Simulation summary

According to MACE-MPA-0 (machine-learned potential), HfZrSnN (P-6m2) has an elastic tensor component C44 of 90.97 GPa, a VRH Poisson's ratio of 0.300, a longitudinal sound speed in the polycrystalline material of 5.169 km s⁻¹, a polycrystalline shear wave velocity of 2.762 km s⁻¹ and a Debye temperature from elastic constants of 356.7 K.